Formula  Symmetry  Case  Functional  Remark  Result  experiment
Rb2PtAs2  Cmcm  (100) surface, 6.6 Å film  HSE  -  calculated minimum direct energy gap 1.056 eV  -
Sn$_2$CuLa$_8$  P$\bar{1}$  Pb atom occupying a Sn lattice site ($\mathrm{Pb_{Sn}}$), 1-in-6 replacement  GGA-PBEsol  -  DOS near E$_F$ (about ±0.4 eV) 1.190 states/eV per atom  -
TiHfN$_2$  R3m  neutral B interstitial ($\mathrm{B_{i}}$), 28-atom supercell  HSE  -  DOS near E$_F$ (about ±0.4 eV) 0.282 states/eV per atom  -
Hg$_3$MgSeTe$_3$  P1  -  r²SCAN  -  density 6.721 g/cc; average nearest-neighbor distance 2.747 Å; Hg–neighbour distance averaged over the 4 closest atoms 2.803 Å  -
Al$_8$Cu$_3$Ag$_2$  Cmmm  (110) surface, 20.5 Å slab  HSE  doubtful  work function 4.41 eV  -
AgMo$_5$  P2/m  (100) surface, 5.3 Å slab  HISS  doubtful: it includes the strain energy of another functional's geometry  surface energy 2.90 J m-2  -
zircon-type lutetium orthovanadate  -  Al atom occupying a vanadium lattice site ($\mathrm{Al_{V}}$), 1-in-6 replacement  GGA-PBEsol  -  M$_{tot}$ per cell 2 μB; highest spin moment of any atom 0.323 μB  -
GaRh$_2$YSi  P4/nmm  neutral Si-site vacancy ($\mathrm{V_{Si}}$), 30-atom supercell, elemental reference states  GGA-PBEsol  -  E$_f$ 3.18 eV  -
ZnRh$_2$Y$_2$  Immm  (010) surface, 5.8 Å slab  LDA  doubtful: it includes the strain energy of another functional's geometry  surface energy 1.84 J m-2  -
Pd2Ni3PtSi4  Amm2  -  r²SCAN  -  density 9.201 g/cc; average nearest-neighbor distance 2.390 Å; lattice constant a 2.840 Å; lattice parameter b 9.356 Å; lattice constant c 9.458 Å; Ni–neighbour distance averaged over the 13 closest atoms 2.637 Å  -
Zn$_2$Au$_2$Ba$_3$P$_4$  P$\bar{3}$m1  neutral Au-site vacancy ($\mathrm{V_{Au}}$), 33-atom supercell  GGA-PBEsol  -  DOS near E$_F$ (about ±0.4 eV) 0.127 states/eV per atom  -
PuOF (plutonium oxyfluoride)  P4/nmm  -  LDA+U  -  highest spin moment of any atom 4.344 μB  -
CuYOSe  P4/nmm  Li atom occupying a Cu lattice site ($\mathrm{Li_{Cu}}$), 1-in-8 replacement  DD-RSH-CAM  -  calculated largest energy gap near the Fermi level 3.170 eV; calculated electronic gap between occupied and empty levels 3.170 eV  undoped CuYOSe (P4/nmm): optical gap = 2.58 eV (polycrystal, bulk)
Al$_5$NiRu$_4$  P4/mmm  (110) surface, 8.4 Å slab  r²SCAN  -  work function 4.84 eV  -
TiAg$_2$Li$_2$S$_4$  I$\bar{4}$2m  -  HSE  -  lattice constant a 5.955 Å; lattice constant c 10.85 Å  -
VTi$_3$N$_4$  Cmmm  -  r²SCAN  -  volume 9.3 A^3/atom  -